First-principles data

NaInSe$_2$ (R$\bar{3}$m), structure relaxed at the r²SCAN level by PBE0 => calculated minimum direct energy gap 2.74 eV